DFT results

compound & case & functional & remark & (-1/-2) charge transition level above the VBM of 4H-SiC [eV] & ε(-1/-2) relative to the conduction band minimum of 4H-SiC, measured downward [eV] & -1/-2 trap level above the valence band edge of amorphous SiO2 [eV] & EC − Et (-1/-2, a-SiO2) [eV] \\
\hline
interstitial O defect in the near-interface region of a SiO2/4H-SiC(11-20) stack & depth of 1.0 Å in amorphous SiO2 from interface 2, 2 Si neighbor(s) in charge state +2, 2 Si neighbor(s) in charge state -2 & HSE06 & one site in one model; a metastable level; its rebonding leaves an atom further out short of a bond; this method missed its lab check & 1.82 & 1.32 & 3.95 & 3.53 \\